When tetragonal CuIn₅ (P4/mmm, #123) is calculated with r2SCAN, the average Bader charge of Cu is -0.24 e and the average Bader charge of In is 0.05 e.